Simulation summary

GGA-PBE run on ordered Hf0.5Zr0.5SiO4 [Pm], point defect Va(O)^{0} (site 4 of 8), supercell of 24 atoms finished: largest shift of a host atom = 0.377 Å